Computed values

first transition state in the aqueous cleavage of the Al-O bond of Al(OH)2(H2O)-OSi(OH)3 (a cluster model of a silicate of Al) by oxalic acid, 3 further explicit waters, etchant at 1 mol/L, a path on which the metal first binds the new group; at this point: Al-O forms by ωB97M-V/SMD//B3LYP-D4 -> forming-bond Al–O Wiberg index 0.10